Computed values

We ran r2SCAN ΔSCF on r2SCAN+rVV10 geometries on a surface Ga atom (bonded to 3 N, and to Cl of the adsorbate; 1.9 Å below the adsorbate-free surface's top heavy atom) beside reacted SiMe3Cl (split into C3H10OSi (with OH from the slab, with no bond to the surface) and Cl (on Ga)) on GaN(0001) slab with a mixed top termination of 75% Ga–OH and 25% Ga–H₂O (coverage 0.95 per nm²) (remark: its lab check passed, but had no case like this; the slab has an unscreened polarization field; the surface is metastable, as it has a lower form; the slab's own field lowers the top's lines by roughly 0.2 eV against the substrate's; other products may be lower) and found that its Ga 2p3/2 chemical shift referenced to the substrate's own Ga 2p3/2 line is 0.12 eV and its Ga 2p3/2 core-level shift excluding final-state screening, relative to the same line of the substrate is -0.02 eV.